First-principles data

Task: estimate the RPBE result for Pd$_{2}$Si (space group P$\bar{6}$2m) (remark: not checked against measurements; the phonons aren't converged).
Answer: λ$_{e}$-ph 0.369, transport e-ph coupling strength in the a direction, λ$_{tr}$,a 0.400, λ$_{tr}$,c 0.446 and logarithmic mean phonon energy, ω$_{log}$ 8.23 meV

Task: estimate the r²SCAN with spin–orbit coupling result for CaCu$_{4}$In (space group F$\bar{4}$3m) (remark: not checked against measurements).
Answer: λ$_{e}$-ph 0.351, electron–phonon transport coupling parameter 0.348 and logarithmic mean phonon energy, ω$_{log}$ 14.2 meV